DFT (PBEsol) run on TaIr5 (Cmmm, #65) (remark: without LO-TO splitting) finished: top zone-centre optical mode = 209 cm-1
MACE-MPA-0 (machine-learned potential) run on HfFeB4 (Cmmm, #65) (remark: without LO-TO splitting) finished: top zone-centre optical mode = 1000 cm-1
DFT (PBEsol) run on Hf2PdCu (P4/mmm, #123) (remark: without LO-TO splitting) finished: top zone-centre optical mode = 159 cm-1
DFT (r2SCAN) run on CoPt8 (I4/mmm) (remark: without LO-TO splitting) finished: top zone-centre optical mode = 188 cm-1
Stillinger-Weber (force field) run on HgZn3STe3 (Amm2, #38) (remark: without LO-TO splitting) finished: top zone-centre optical mode = 404 cm-1
SevenNet-0 (machine-learned potential) run on Ba3AuAg3 (C2/m, #12) (remark: without LO-TO splitting) finished: top zone-centre optical mode = 129 cm-1
DFT (r2SCAN) run on Au6Cu3Ga2 (P-1) (remark: without LO-TO splitting) finished: top zone-centre optical mode = 199 cm-1
PET-OMat-S+D3(BJ) (machine-learned potential) run on HgZn2S3 (P3m1, #156) (remark: without LO-TO splitting) finished: top zone-centre optical mode = 338 cm-1
MACE-MPA-0+D3(BJ) (machine-learned potential) run on AlNbO4 (P2/c, #13) (remark: without LO-TO splitting) finished: top zone-centre optical mode = 797 cm-1
PET-MAD-S 1.6 (machine-learned potential) run on TaWMoSi6 (I4mm) (remark: without LO-TO splitting) finished: top zone-centre optical mode = 430 cm-1
MACE-MPA-0 (machine-learned potential) run on PtNiGa (C2/m, #12) (remark: without LO-TO splitting) finished: top zone-centre optical mode = 200 cm-1
DFT (PBEsol) run on Sn3GeSe4 (P2/c) (remark: without LO-TO splitting) finished: top zone-centre optical mode = 148 cm-1
DFT (PBEsol) run on In3Ga2P5 (I-4m2, #119) (remark: without LO-TO splitting) finished: top zone-centre optical mode = 353 cm-1
PET-OMAD-S (machine-learned potential) run on Ca2In2Bi3 (C2/m, #12) (remark: doubtful: it relaxed to a cell whose proportions differ from the given one's by over 8%; without LO-TO splitting) finished: top zone-centre optical mode = 149 cm-1
PET-OMat-S (machine-learned potential) run on AgCu6 (Immm, #71) (remark: without LO-TO splitting) finished: top zone-centre optical mode = 233 cm-1
MACE-MPA-0 (machine-learned potential) run on RuPdP (F-43m, #216) (remark: without LO-TO splitting) finished: top zone-centre optical mode = 287 cm-1
DFT (PBEsol) run on BaSrCa2Sb2O (I4mm, #107) (remark: without LO-TO splitting) finished: top zone-centre optical mode = 294 cm-1
MACE-MPA-0 (machine-learned potential) run on Co3Pt2Al (P4/mmm) (remark: without LO-TO splitting) finished: top zone-centre optical mode = 237 cm-1
MACE-MPA-0 (machine-learned potential) run on Rb2NiBr4Cl2 (I4/mmm, #139) (remark: without LO-TO splitting) finished: top zone-centre optical mode = 323 cm-1
DFT (PBEsol) run on Ti3TaMo8 (Immm, #71) (remark: without LO-TO splitting) finished: top zone-centre optical mode = 266 cm-1
DFT (PBEsol) run on TaW2Mo (P4mm) (remark: without LO-TO splitting) finished: top zone-centre optical mode = 249 cm-1
PET-MAD-S 1.6 (machine-learned potential) run on Sr3AsBi (Pmmn) (remark: without LO-TO splitting) finished: top zone-centre optical mode = 166 cm-1
DFT (PBEsol) run on TiNb2Ru3 (P-3m1, #164) (remark: without LO-TO splitting) finished: top zone-centre optical mode = 217 cm-1
DFT (PBEsol) run on In3AlAs2Sb2 (P3m1, #156) (remark: without LO-TO splitting) finished: top zone-centre optical mode = 325 cm-1